First-principles data

NaBeAs (No. 194) by DFT-HSE06 => calculated lowest direct band-gap energy E_dir 2.235 eV
La2ZnHfO6 (No. 148) by RS-DDH => calculated lowest direct band-gap energy E_dir 6.444 eV
InGa2P3 (No. 21) by MN12-SX => calculated lowest direct band-gap energy E_dir 1.776 eV
LaInTe2 (R3m), +2% uniaxial strain along [11-20] by DFT-HSE06 => calculated lowest direct band-gap energy E_dir 1.969 eV
LiSb3O4Br2 (No. 38), constrained to the LiSb3O4Cl2 lattice by DD-RSH-CAM => calculated lowest direct band-gap energy E_dir 3.930 eV
TaIrSi (No. 216), -4.5% uniaxial deformation along [111] by WC => calculated lowest direct band-gap energy E_dir 1.135 eV
Hg2SeTe (P3m1), on the lattice of Cd2SeTe by HISS+SOC (remark: doubtful: the k-points may have missed a band edge, or a crossing of bands) => calculated lowest direct band-gap energy E_dir 0.341 eV
ZnCN2 (I-42d) by DFT-HSE06 => calculated lowest direct band-gap energy E_dir 5.274 eV
K4PtP2S8 (No. 2) by B3LYP => calculated lowest direct band-gap energy E_dir 3.542 eV, Voigt–Reuss–Hill shear modulus 4.42 GPa, E_VRH 11.67 GPa, isotropic Poisson ratio (VRH) 0.319, longitudinal sound velocity vl (polycrystalline) 2.566 km/s, aggregate shear-wave velocity VS 1.323 km/s
CaC2-type barium peroxide, +0.75% uniaxial deformation along [110] by DFT-HSE06 => calculated lowest direct band-gap energy E_dir 3.776 eV, strain energy 0.212 meV per atom, uniaxial normal stress (compression negative) 0.860 GPa
Cd2HgZnSe4 (No. 8), (001)-plane biaxial strain: +1.6% by B3PW91 => calculated lowest direct band-gap energy E_dir 1.288 eV
CaY2F8 (No. 12) by B3LYP => calculated lowest direct band-gap energy E_dir 9.409 eV, Voigt–Reuss–Hill shear modulus 27.12 GPa, E_VRH 70.55 GPa, isotropic Poisson ratio (VRH) 0.301, longitudinal sound velocity vl (polycrystalline) 5.247 km/s, aggregate shear-wave velocity VS 2.800 km/s